Calculated properties

Cu₇GaAl₄ [P1̄] was studied in r²SCAN, where its density of states within about 0.4 eV of the Fermi energy equals 0.213 states/eV per atom. A neutral germanium antisite on the manganese site (GeMn) in Y₃Mn₂Ge₇ [P2/m] (24 atoms per supercell) was studied in DFT-LDA, where its density of states within about 0.4 eV of the Fermi energy equals 0.589 states/eV per atom. Mn₃FePt₂Ni₆ [Pmm2] was studied in r²SCAN, where its density of states within about 0.4 eV of the Fermi energy equals 0.533 states/eV per atom, its degree of spin polarisation around EF equals -30.69 % and its maximum atom-resolved spin moment equals 3.847 μ_B. Within GGA-PBEsol, a neutral interstitial boron atom (Bᵢ) in Ca₂Ir₃PdGe₄ [P4̄m2] (30 atoms per supercell) is found to have a density of states within about 0.4 eV of the Fermi energy of 0.459 states/eV per atom. Within GGA-PBEsol, hafnium at the europium position (HfEu) in EuFe₂Si₂ [I4/mmm] (1 out of 5) (remark: doubtful) is found to have a density of states within about 0.4 eV of the Fermi energy of 1.659 states/eV per atom, a degree of spin polarisation around EF of 58.77 %, a cell spin magnetic moment of 23.29 μ_B and a maximum atom-resolved spin moment of 6.548 μ_B. A neutral vacant oxygen site (VO) (site 1 of 2) in SrCo₄O₈ [R3̄m] (26 atoms per supercell) was studied in GGA-PBEsol, where its density of states within about 0.4 eV of the Fermi energy equals 0.765 states/eV per atom, its degree of spin polarisation around EF equals -42.55 %, its cell spin magnetic moment equals 3.848 μ_B and its maximum atom-resolved spin moment equals 0.423 μ_B. Sc₂Cu₂Al₂InSn [Cmmm] was studied in GGA-PBEsol, where its density of states within about 0.4 eV of the Fermi energy equals 0.448 states/eV per atom and its alloy formation enthalpy from the Pmmm parent compounds ScCuAlSn and ScCuAlIn equals -5.060 meV per atom. Within HISS, MgTiIrRh [F4̄3m] is found to have a density of states within about 0.4 eV of the Fermi energy of 0.073 states/eV per atom. Sc₂IrCu [P4/mmm] was studied in HSE, where its density of states within about 0.4 eV of the Fermi energy equals 0.461 states/eV per atom. Nb₁₀LiGa₇ [P1] (intermediate defect pair) was studied in HSE, where its density of states within about 0.4 eV of the Fermi energy equals 0.433 states/eV per atom. Within HSE, a neutral interstitial hydrogen atom (Hᵢ) in HfPdCu [P4/nmm] (24 atoms per supercell) is found to have a density of states within about 0.4 eV of the Fermi energy of 0.228 states/eV per atom. Within HSE, cadmium at the aluminum position (CdAl) (next to 8 Al, 2 Nb, 1 Ta and 1 W) in TaNbWAl₉ [Fmm2] (1 out of 27) is found to have a density of states within about 0.4 eV of the Fermi energy of 0.199 states/eV per atom. A neutral vacant nickel site (VNi) (site 4 of 5) in MoNi₁₄Ge [P4/mmm] (32 atoms per supercell) was studied in GGA-PBEsol, where its density of states within about 0.4 eV of the Fermi energy equals 1.444 states/eV per atom, its degree of spin polarisation around EF equals -23.19 %, its cell spin magnetic moment equals 5.772 μ_B and its maximum atom-resolved spin moment equals 0.528 μ_B. A neutral interstitial hydrogen atom (Hᵢ) in MnPt₃Sb₈ [R3̄] (24 atoms per supercell) was studied in GGA-PBEsol (remark: not the ground state), where its density of states within about 0.4 eV of the Fermi energy equals 0.363 states/eV per atom, its degree of spin polarisation around EF equals -37.39 % and its cell spin magnetic moment equals 4.364 μ_B. Hf₂Pd₃In [P3̄m1] was studied in rev-vdW-DF2, where its density of states within about 0.4 eV of the Fermi energy equals 0.616 states/eV per atom. Gallium at the nickel position (GaNi) (next to 4 Fe, 2 Ni and 6 Pt) in Fe₃Co₂Pt₃Ni₄ [Pmm2] (1 out of 16) was studied in r²SCAN, where its density of states within about 0.4 eV of the Fermi energy equals 0.505 states/eV per atom, its degree of spin polarisation around EF equals -42.80 %, its cell spin magnetic moment equals 67.07 μ_B and its maximum atom-resolved spin moment equals 3.372 μ_B. Nb₅CrCN₅ [Pm] was studied in r2SCAN+rVV10 (remark: not the ground state), where its density of states within about 0.4 eV of the Fermi energy equals 0.369 states/eV per atom, its degree of spin polarisation around EF equals 6.35 % and its maximum atom-resolved spin moment equals 2.730 μ_B. Within GGA-PBEsol, Y₂RuNi₃Ga₄ [P4̄m2] is found to have a density of states within about 0.4 eV of the Fermi energy of 0.607 states/eV per atom. Within GGA-PBEsol, Pt4Zn2SiGe [Pm] is found to have a density of states within about 0.4 eV of the Fermi energy of 0.341 states/eV per atom and an alloy formation enthalpy from the P21/m parent compounds Pt₂ZnSi and Pt₂ZnGe of 7.958 meV per atom. A neutral Sb-on-Au antisite (8-fold site) in Ca4Au3Sb [I4/mmm] (32-atom cell) was studied in GGA-PBEsol, where its density of states within about 0.4 eV of the Fermi energy equals 0.387 states/eV per atom. Within r²SCAN, silver at the zinc position (AgZn) in Y₂Co₂Zn [P4/mbm] (1 out of 6) is found to have a density of states within about 0.4 eV of the Fermi energy of 0.889 states/eV per atom. Within r²SCAN, zirconium at the vanadium position (Zr_V) (site 1 of 3) in NbVNi [Amm2] (1 out of 12) is found to have a density of states within about 0.4 eV of the Fermi energy of 1.093 states/eV per atom. Within GGA-PBEsol, mercury at the gallium position (HgGa) in SrPtGa [P6̄m2] (1 out of 8) is found to have a density of states within about 0.4 eV of the Fermi energy of 0.570 states/eV per atom. Within rev-vdW-DF2, a neutral vacant vanadium site (Va_V) (site 3 of 3) in TaV₅C₆ [C2/m] (36 atoms per supercell) is found to have a density of states within about 0.4 eV of the Fermi energy of 0.479 states/eV per atom. Gold at the palladium position (AuPd) in B19 TiPd [Pmma] (1 out of 16) was studied in optB86b-vdW, where its density of states within about 0.4 eV of the Fermi energy equals 1.208 states/eV per atom. Within DFT-LDA, cobalt at the ruthenium position (CoRu) in B2 ruthenium aluminide (1 out of 16) is found to have a density of states within about 0.4 eV of the Fermi energy of 0.767 states/eV per atom. Within DFT-LDA, iron at the nickel position (FeNi) (11-fold site) in dinickel germanide (Ni₂Ge) [P6₃/mmc] (1 out of 24) is found to have a density of states within about 0.4 eV of the Fermi energy of 0.564 states/eV per atom, a degree of spin polarisation around EF of -0.94 %, a cell spin magnetic moment of 0.810 μ_B and a maximum atom-resolved spin moment of 0.614 μ_B. Within r²SCAN, a neutral interstitial boron atom (Bᵢ) in Sc₂TiNi₉ [P4/mmm] (48 atoms per supercell) is found to have a density of states within about 0.4 eV of the Fermi energy of 0.710 states/eV per atom. CaY₂HfP₄ [P2/m] was studied in MVS, where its density of states within about 0.4 eV of the Fermi energy equals 0.108 states/eV per atom. Within r2SCAN+SOC, CaTl3 [Pm-3m] is found to have a density of states within about 0.4 eV of the Fermi energy of 0.487 states/eV per atom. Within HSE12, a neutral interstitial carbon atom (Cᵢ) in ScCu₅Ga₇ [C2] (26 atoms per supercell) is found to have a density of states within about 0.4 eV of the Fermi energy of 0.201 states/eV per atom. A neutral vacant tellurium site (VTe) in MgPd₇Te₂ [I4/mmm] (30 atoms per supercell) was studied in r²SCAN, where its density of states within about 0.4 eV of the Fermi energy equals 0.472 states/eV per atom.